formula  case  theory  result
Nb3VS4Se4  freestanding sheet  PBE  near-Fermi-level density of states (DOS, window half-width ≈ 0.4 eV) 0.549 states/eV per atom; spin polarization P close to the Fermi level 14.90 %; largest local magnetic moment (spin contribution) 1.303 Bohr magnetons
Fe2AlB2 MAB phase  C_B center, doped with 10% carbon  PBEsol  near-Fermi-level density of states (DOS, window half-width ≈ 0.4 eV) 0.486 states/eV per atom; spin polarization P close to the Fermi level -12.58 %; net μ_spin per cell 11.98 Bohr magnetons; largest local magnetic moment (spin contribution) 1.262 Bohr magnetons